Computed values

Pb4SnS2Se3 (space group R3m) by HLE16 => computed largest spacing between adjacent energy levels near the Fermi level 1.231 eV, computed HOMO-LUMO energy gap ΔE_HL 1.231 eV
SrGa2Si2 (space group P-3m1), (11-20) surface, 4.2 Å film by PBEsol => γ_surf 0.8 J/m2
MgYNi2Ga2 (space group P-3m1) by SevenNet-l3i5 (machine-learned potential) => bulk modulus K 99 GPa
PbGeAs4Te8 (space group Cm) by r2SCAN+rVV10 => GeAs2Te4–PbAs2Te4 mixing energy (R3m endmembers as reference) -0.062 meV/atom
Pd5Te (010) surface (space group C2/m), 11.9 Å film by HSE06 => computed band gap 0.0 eV [measured: bulk Pd5Te (phase not stated): band gap = 0 eV (a metal, no gap)]
Ca4TiN4 (space group P-1), As_N defect (site 2 of 4), 1 in 16 by r2SCAN+SOC => computed largest spacing between adjacent energy levels near the Fermi level 1.741 eV, computed HOMO-LUMO energy gap ΔE_HL 1.741 eV
GeSi3C3Sn (010) surface (space group Amm2), 17.2 Å film by r2SCAN+SOC => electron work function 5.0 eV
YZrHCl (space group R3m) by PET-MAD-S 1.6 (machine-learned potential) => cell volume per atom 19 A^3/atom
YTeBr (space group Pmmn), 2D slab, 2 layers by mBEEF => E_vac − E_CBM 4.1 eV
LaPd4Ge2 (001) surface (space group P42/mnm), 9.8 Å film by MS-B86bl => computed band gap 0.0 eV
LiH4AsCO3 (space group P21/c) by LDA (remark: doubtful: it includes the strain energy of another functional's geometry) => ΔE_f -1.1 eV per atom
Sr9YAg4Zn2 (space group Cm), middle pair by HSE06 (remark: doubtful: it includes the strain energy of another functional's geometry) => E_int of the pair (< 0 for attraction) 0.070 eV